conversion of the ring species cyclo[C(CH2CH3)CH2CH2CH2CH]* to cyclo[C(CH2CH3)CH2CH2CHCH]* with release of H* onto Rh(100) was studied in rev-vdW-DF2 (remark: not checked against measurements), where its reaction energy (each species adsorbed separately) equals -0.38 eV. the reaction Si2H6* → SiH3SiH2* + H* on Ir(211) precovered with 1.6 hfac per nm² (1.82 nm² cell, hfac: hexafluoroacetylacetonate) was studied in RPBE//rev-vdW-DF2 (remark: not checked against measurements; it may split as it lands; a bond is so stretched that an adsorbate may be little more than its pieces), where its reaction energy (each species adsorbed separately) equals -2.31 eV.